{"compound": "Al(tBu)3 adsorbed on α-cristobalite SiO2(101) with 4.9 single silanols per nm²", "system": "adsorbed as the whole molecule, 0.61 per square nanometre", "method": "HSE06-D3//r²SCAN+rVV10", "remark": "the same calculation in r2SCAN+rVV10 missed its lab check", "adsorption energy (negative if bound) [eV]": -1.55}